Calculated properties

DFT (r2SCAN) predicts that Ba₂Ca₄Co₆I₃ (space group No. 187) (remark: the magnetic order is undecided) has a net magnetization of 0.15 Bohr magnetons per atom.

the study of a defect (r2SCAN, against HSE06's band edges) gives an interstitial H atom in BaCa₆O(PO₄)₄ (space group No. 166) a formation energy of the defect with the Fermi level at mid-gap, under growth conditions that favour it of 0.77 eV.

DFT (r2SCAN) predicts that Nd₂Mn₃CuGe₄ (space group No. 115) has a bulk modulus of 88 GPa.

band alignment in G0W0 (on r2SCAN's bands) gives the (11-22) surface of BiAlTeO6 (space group P312) a G₀W₀ ionisation potential (IP) of 7.80 eV and a depth of the G0W0 quasiparticle conduction band edge below the vacuum level of 3.21 eV.

G₀W₀@r2SCAN predicts that thortveitite-type In₂Si₂O₇ has a calculated electronic energy gap E_g in the G0W0 approximation of 5.75 eV.

DFT (r2SCAN) gives the (111) surface of Ti3Mo3B4 (space group Amm2) a surface energy γ of 3.35 J/m².

DFT (r2SCAN) predicts that a (0001)-oriented surface of corundum-type Mg₄Nb₂O₉ has a surface energy γ of 1.21 J/m².

DFT (r2SCAN) gives Hf₂GaO (space group No. 194) a net magnetization of 0.00 Bohr magnetons per atom.

r2SCAN+rVV10 predicts that a neutral vacancy on the Se sublattice in InSbSe₃ (space group No. 62) (Se-rich limit) has an E_form of 1.79 eV.

DFT (r2SCAN) gives the (001) surface of Hf2Zr2O (space group C2/m) a surface energy γ of 1.97 J/m².

r2SCAN+rVV10 gives a (111)-oriented surface of ZnAl₂GeN₄ (space group No. 121) (remark: may be polar) a surface energy γ of 2.91 J/m².

DFT (r2SCAN) gives A15 W₃Si a formation enthalpy of -0.05 eV/atom.